Ba2NiO4 (barium nickel oxide) [I4/mmm, No. 139] by r²SCAN => unit-cell parameter a 3.945 Å, lattice parameter c 13.04 Å, crystallographic density Dx 6.503 g/cm^3, mean nearest-neighbor separation 2.144 Å, minimum distance between any two atoms 1.889 Å
Sr2PdZn3Ga4 [C222], Ge substituting for Ga (site 2 of 3), 1 in 12 by PBEsol => unit-cell parameter a 6.175 Å, b-axis length 6.148 Å, lattice parameter c 10.39 Å, average nearest-neighbor distance at the 4-coordinate dopant site 2.586 Å, change in average atomic volume -0.135 %
La2PtGe3 [Pmm2], Ba substituting for La (next to 10 Ge and 2 Pt), 1 in 8 by r²SCAN => unit-cell parameter a 4.370 Å, b-axis length 4.420 Å, lattice parameter c 7.374 Å, average nearest-neighbor distance at the 12-coordinate dopant site 3.380 Å, change in average atomic volume 1.895 %
Au7AgIn6Sn2 [Pmm2], Zn substituting for Sn (next to 2 Ag and 5 Au), 1 in 4 by r²SCAN => unit-cell parameter a 3.668 Å, b-axis length 8.536 Å, lattice parameter c 10.68 Å, average nearest-neighbor distance at the 7-coordinate dopant site 2.798 Å, change in average atomic volume -1.914 %